Computed values

Calculations on cubic Ca₃SnS₄ in I4₁32 with r²SCAN+rVV10 yield a theoretical density of 3.26 g/cm3, an energy relative to the most stable decomposition products of 49 meV atom⁻¹ and a cohesive energy per atom of 4.74 eV atom⁻¹.
With r²SCAN+rVV10, we obtain for monoclinic W₁₀Sb₃Se₁₇ in Pm a theoretical density of 9.26 g/cm3, an energy relative to the most stable decomposition products of 116 meV atom⁻¹, a cohesive energy per atom of 5.02 eV atom⁻¹ and an electronic DOS g(EF) of 0.10 per eV per atom.
Calculations on rhombohedral MgThGe₃O₉ in R3̄ with r²SCAN yield a theoretical density of 6.58 g/cm3, an energy relative to the most stable decomposition products of 17 meV atom⁻¹ and a cohesive energy per atom of 5.71 eV atom⁻¹.
Calculations on Ce8BiTh3O24 in P3m1 with r²SCAN yield a theoretical density of 8.05 g/cm3 and an energy relative to the most stable decomposition products of 34 meV atom⁻¹.
With r²SCAN, we obtain for orthorhombic ScFeGe₂ in Pbam a theoretical density of 6.50 g/cm3, an energy relative to the most stable decomposition products of 9 meV atom⁻¹, a cohesive energy per atom of 4.59 eV atom⁻¹ and an electronic DOS g(EF) of 0.44 per eV per atom.
Calculations on NaSc2Nb4Co in P4/nmm with r²SCAN yield a theoretical density of 5.54 g/cm3, an energy relative to the most stable decomposition products of 69 meV atom⁻¹, a cohesive energy per atom of 4.95 eV atom⁻¹ and an electronic DOS g(EF) of 0.85 per eV per atom.
Calculations on rhombohedral Al₇VO₁₂ in R3 with r²SCAN+U yield a theoretical density of 4.11 g/cm3 and an energy relative to the most stable decomposition products of 20 meV atom⁻¹.
With r²SCAN, we obtain for cubic Hf₄C₃ in Pm3̄m a theoretical density of 12.62 g/cm3, an energy relative to the most stable decomposition products of 132 meV atom⁻¹, a cohesive energy per atom of 7.75 eV atom⁻¹ and an electronic DOS g(EF) of 0.20 per eV per atom.
With r²SCAN+U, we obtain for monoclinic Cu₂CoMnO₄ in P2/m a theoretical density of 5.75 g/cm3 and an energy relative to the most stable decomposition products of 13 meV atom⁻¹.
Calculations on monoclinic Hf₄Ge₄Si₄H in Cm (spin-unpolarized) with r²SCAN yield a theoretical density of 8.96 g/cm3, a cohesive energy per atom of 5.14 eV atom⁻¹ and an electronic DOS g(EF) of 0.287 per eV per atom.
Calculations on Cu3Au-type VPt₃ (spin-unpolarized) with r²SCAN yield a theoretical density of 18.01 g/cm3, a cohesive energy per atom of 5.84 eV atom⁻¹ and an electronic DOS g(EF) of 1.898 per eV per atom.
With r²SCAN, we obtain for MnFe5Ir2 in P4/mmm a theoretical density of 11.64 g/cm3, an energy relative to the most stable decomposition products of 52 meV atom⁻¹, a cohesive energy per atom of 5.26 eV atom⁻¹ and an electronic DOS g(EF) of 0.60 per eV per atom.
With r²SCAN, we obtain for MgTi3V2Si2O16 in P-4 a theoretical density of 1.86 g/cm3, an energy relative to the most stable decomposition products of 83 meV atom⁻¹ and a cohesive energy per atom of 6.23 eV atom⁻¹.
Calculations on rhombohedral CsHf₃N₄ in R3̄m with r²SCAN yield a theoretical density of 10.51 g/cm3, a cohesive energy per atom of 6.42 eV atom⁻¹ and an electronic DOS g(EF) of 0.183 per eV per atom.
With r²SCAN, we obtain for orthorhombic WB in Pnma a theoretical density of 15.57 g/cm3, an energy relative to the most stable decomposition products of 34 meV atom⁻¹, a cohesive energy per atom of 7.42 eV atom⁻¹ and an electronic DOS g(EF) of 0.41 per eV per atom. In the lab, WB (tetragonal, I41/amd) shows a cohesive energy of 7.73 eV per atom (atomization energy from thermochemical data at 298 K). In the lab, WB (α, I41/amd) shows a density of 15.744 g/cm³.
Calculations on orthorhombic TiTcSi in Pnma with r²SCAN yield a theoretical density of 6.66 g/cm3, an energy relative to the most stable decomposition products of 156 meV atom⁻¹, a cohesive energy per atom of 5.95 eV atom⁻¹ and an electronic DOS g(EF) of 0.55 per eV per atom.
Calculations on tetragonal YNi₆Pt₂₄Pb in P4/mmm with r²SCAN yield a theoretical density of 18.27 g/cm3, a cohesive energy per atom of 5.54 eV atom⁻¹ and an electronic DOS g(EF) of 0.90 per eV per atom.
Calculations on rhombohedral ordered Sn₀.₁₂₅Ge₀.₇₅Si₀.₁₂₅ in R3m with r²SCAN+rVV10 yield a theoretical density of 5.10 g/cm3, an energy relative to the most stable decomposition products of 49 meV atom⁻¹ and a cohesive energy per atom of 4.03 eV atom⁻¹.
With r²SCAN, we obtain for orthorhombic MgSc₂Se₄ in Pmma a theoretical density of 4.25 g/cm3, an energy relative to the most stable decomposition products of 100 meV atom⁻¹ and a cohesive energy per atom of 4.57 eV atom⁻¹.
Calculations on trigonal Zr₆ON₆ in P3m1 with r²SCAN yield a theoretical density of 6.84 g/cm3, an energy relative to the most stable decomposition products of 78 meV atom⁻¹ and an electronic DOS g(EF) of 0.02 per eV per atom.
With r²SCAN, we obtain for monoclinic Co₁₉Si₈B₄ in C2 a theoretical density of 7.51 g/cm3, an energy relative to the most stable decomposition products of -7 meV atom⁻¹, a cohesive energy per atom of 5.23 eV atom⁻¹ and an electronic DOS g(EF) of 0.29 per eV per atom.
With r²SCAN, we obtain for triclinic Ni₂Pt₃ in P1̄ a theoretical density of 16.94 g/cm3, an energy relative to the most stable decomposition products of 47 meV atom⁻¹, a cohesive energy per atom of 5.35 eV atom⁻¹ and an electronic DOS g(EF) of 0.75 per eV per atom.
Calculations on tetragonal TiSi₂ in I4/mmm with r²SCAN yield a theoretical density of 4.09 g/cm3, an energy relative to the most stable decomposition products of 230 meV atom⁻¹, a cohesive energy per atom of 4.99 eV atom⁻¹ and an electronic DOS g(EF) of 0.50 per eV per atom. Experiment gives TiSi2 (orthorhombic, Fddd) a density of 4.15 g/cm³ (theoretical density).
Calculations on monoclinic LiSrYMg₃N₄ in C2/m with r²SCAN yield a theoretical density of 3.94 g/cm3, an energy relative to the most stable decomposition products of 85 meV atom⁻¹ and a cohesive energy per atom of 4.15 eV atom⁻¹.
Calculations on tetragonal MgPt₂Al₂ in I4/mmm with PBEsol yield a theoretical density of 10.19 g/cm3, an energy relative to the most stable decomposition products of 78 meV atom⁻¹ and an electronic DOS g(EF) of 0.29 per eV per atom.
Calculations on tetragonal KLaFe₂Co₂As₄ in P4̄m2 with r²SCAN yield a theoretical density of 5.94 g/cm3, an energy relative to the most stable decomposition products of 87 meV atom⁻¹, a cohesive energy per atom of 4.06 eV atom⁻¹ and an electronic DOS g(EF) of 0.25 per eV per atom.
With r²SCAN, we obtain for orthorhombic MnFe₁₄Ge in Cmmm a theoretical density of 7.92 g/cm3, an energy relative to the most stable decomposition products of 37 meV atom⁻¹, a cohesive energy per atom of 4.53 eV atom⁻¹ and an electronic DOS g(EF) of 0.64 per eV per atom.
With r²SCAN, we obtain for rhombohedral CoAlO₃ in R3̄ (spin-unpolarized) a theoretical density of 5.22 g/cm3 and a cohesive energy per atom of 5.64 eV atom⁻¹.
With r²SCAN, we obtain for hexagonal DyCuO₂ in P6₃/mmc a theoretical density of 7.01 g/cm3 and an energy relative to the most stable decomposition products of 24 meV atom⁻¹.
Calculations on orthorhombic CrAlSb₂ in Imm2 with HSE06+D3 yield a theoretical density of 6.39 g/cm3 and an energy relative to the most stable decomposition products of 141 meV atom⁻¹.
Calculations on RbAl7O2N6 in I-4m2 with r²SCAN+rVV10 yield a theoretical density of 3.60 g/cm3, an energy relative to the most stable decomposition products of 74 meV atom⁻¹ and a cohesive energy per atom of 5.74 eV atom⁻¹.
Calculations on hexagonal GaAl₂S₄ in P6₃/mmc (spin-unpolarized) with r²SCAN+rVV10 yield a theoretical density of 2.93 g/cm3 and a cohesive energy per atom of 4.35 eV atom⁻¹.